Calculated properties

Y2PtAu [No. 38]
functional: r2SCAN+SOC
volume: 22.8 Å³ per atom

Zn5S4Te [No. 82]
functional: SevenNet-l3i5 (machine-learned potential)
volume: 21.9 Å³ per atom